{"formula": "O-deficient site (V_O) with added S close to the a-HfO2/a-InGaZn4O7 interface", "case": "d_int = 0.6 Å (in a-InGaZn4O7, from interface #1)", "xc": "r²SCAN", "remark": "one site in one model; shallow levels aren't counted; includes a wider rearrangement of the stack", "stable charge with the Fermi level at the VBM of amorphous InGaZn4O7 [e]": 2, "stable charge with the Fermi level at the CBM of amorphous InGaZn4O7 [e]": 0.00}
{"formula": "V_O with 2 N substituting for 2 adjacent O, near the amorphous Al2O3/amorphous InGaZn4O7 interface", "case": "d_int = 0.1 Å (in a-Al2O3, from interface #1)", "xc": "HISS", "remark": "one site in one model; shallow levels aren't counted; the defect moves or rebonds away from this site; includes a wider rearrangement of the stack", "stable charge with the Fermi level at the VBM of amorphous InGaZn4O7 [e]": 4, "stable charge with the Fermi level at the CBM of amorphous InGaZn4O7 [e]": 0.00}